compound  system  theory  remark  result
amorphous Ga-Zn mixed oxide with a molar Ga-to-Zn ratio of 1:1  O atom (bonded to 1 Ga and 3 Zn at 1.88 to 2.34 Å), defect-free, quenched sample 4  LAK on r²SCAN geometries  such values missed their lab check; a learned potential made the glass  ¹⁷O QCC (C_Q) 2.38 MHz
amorphous Ga-Zn oxide (Ga:Zn = 2:1)  O atom (bonded to 2 Ga and 1 Zn; 2.62 Å from the defect) at interstitial H (charge -1; as H on metal; nearest metals Zn at 1.7 Å, Ga at 1.7 Å, Ga at 3.2 Å, Ga at 3.3 Å and Ga at 3.4 Å)  LAK on r²SCAN geometries  such values missed their lab check; a learned potential made the glass; usually not the lowest form at this charge; includes a lasting rearrangement of the glass  ¹⁷O QCC (C_Q) 5.33 MHz
amorphous In-Ga mixed oxide with a molar In-to-Ga ratio of 2:1  O atom (bonded to 2 In and 1 Ga; 2.59 Å from the defect) at an O vacancy holding one H (charge +1; as H on metal; the missing O was bonded to 2 In and 1 Ga; nearest metals Ga at 1.9 Å, In at 2.1 Å, In at 2.4 Å, Ga at 3.0 Å and In at 3.1 Å)  LAK on r²SCAN geometries  such values missed their lab check; a learned potential made the glass  ¹⁷O QCC (C_Q) 2.70 MHz
amorphous mixed oxide of indium, gallium and zinc in the atomic proportions 1:4:1  O atom (bonded to 3 Ga; 3.14 Å from the defect) at interstitial H (charge +1; as a hydroxyl; nearest metals Ga at 2.3 Å, Ga at 2.4 Å, Zn at 2.5 Å, Zn at 2.6 Å and Ga at 3.1 Å)  LAK on r²SCAN geometries  such values missed their lab check; a learned potential made the glass  ¹⁷O QCC (C_Q) 5.52 MHz
amorphous mixed oxide of indium, gallium and zinc in the atomic proportions 2:1:3  O atom (bonded to 1 In and 2 Zn at 1.83 to 2.08 Å), defect-free, quenched sample 7  LAK on r²SCAN geometries  such values missed their lab check; a learned potential made the glass  ¹⁷O QCC (C_Q) 3.85 MHz
amorphous mixed oxide of indium, gallium and zinc in the atomic proportions 1:3:6  O atom (bonded to 2 In and 2 Zn; 3.70 Å from the defect) at an O vacancy holding one H (charge -1; as H on metal; the missing O was bonded to 1 In, 1 Ga and 2 Zn; nearest metals Zn at 1.5 Å, Ga at 1.7 Å, Zn at 2.0 Å, In at 2.6 Å and Ga at 3.5 Å)  HSE06 on r²SCAN geometries  such values missed their lab check; a learned potential made the glass; metals trap two of the electrons, and in HSE06 such forms are almost never as stable as charge +1  ¹⁷O QCC (C_Q) -2.43 MHz
amorphous In-Ga-Zn oxide (In:Ga:Zn = 1:2:1)  O atom (bonded to 1 In, 1 Ga and 1 Zn; 3.23 Å from the defect) at interstitial H (charge +1; as a hydroxyl; nearest metals Ga at 2.4 Å, Ga at 2.8 Å, Ga at 2.8 Å, Zn at 2.8 Å and Ga at 2.9 Å)  LAK on r²SCAN geometries  such values missed their lab check; a learned potential made the glass; includes a lasting rearrangement of the glass  ¹⁷O QCC (C_Q) 4.93 MHz
In<sub>2</sub>O<sub>3</sub> in the amorphous phase  O atom (bonded to 3 In; 2.96 Å from the defect) at interstitial H (charge -1; as H on metal; nearest metals In at 1.9 Å, In at 2.0 Å, In at 2.9 Å, In at 3.3 Å and In at 3.4 Å)  r2SCAN  such values missed their lab check; a learned potential made the glass; the structure isn't a minimum in HSE06; usually not the lowest form at this charge  ¹⁷O QCC (C_Q) 5.20 MHz; quadrupolar asymmetry 0.51
amorphous mixed oxide of indium, gallium and zinc in the atomic proportions 5:1:6  O atom (bonded to 2 In and 1 Zn; 3.71 Å from the defect) at interstitial H (charge +1; as a hydroxyl; nearest metals Zn at 2.4 Å, Zn at 2.4 Å, In at 2.6 Å, Ga at 2.7 Å and In at 2.9 Å)  LAK on r²SCAN geometries  such values missed their lab check; a learned potential made the glass  ¹⁷O QCC (C_Q) 3.31 MHz
melt-quenched amorphous InGaZnO<sub>4</sub> (quench rate 3 K/ps)  O atom (bonded to 2 In and 1 Ga at 1.86 to 2.31 Å), defect-free, quenched sample 6  r²SCAN with semicore states  such values missed their lab check; a learned potential made the glass  ¹⁷O QCC (C_Q) -2.92 MHz
amorphous mixed oxide of indium, gallium and zinc in the atomic proportions 3:1:2  O atom (bonded to 2 In and 1 Ga; 3.44 Å from the defect) at interstitial H (charge +1; as a hydroxyl; nearest metals Zn at 2.4 Å, Zn at 2.5 Å, Zn at 2.7 Å, Zn at 2.8 Å and Ga at 3.1 Å)  r2SCAN  such values missed their lab check; a learned potential made the glass  ¹⁷O QCC (C_Q) 3.38 MHz; quadrupolar asymmetry 0.38
amorphous mixed oxide of indium, gallium and zinc in the atomic proportions 2:3:1  O atom (bonded to 1 In and 2 Zn; 3.02 Å from the defect) at an O vacancy holding one H (charge -1; as H on metal; the missing O was bonded to 1 In, 1 Ga and 2 Zn; nearest metals Zn at 1.8 Å, Zn at 1.9 Å, Ga at 2.1 Å, In at 2.4 Å and In at 3.4 Å)  r2SCAN  such values missed their lab check; a learned potential made the glass; metals trap two of the electrons, and in HSE06 such forms are almost never as stable as charge +1  ¹⁷O QCC (C_Q) 3.04 MHz; quadrupolar asymmetry 0.39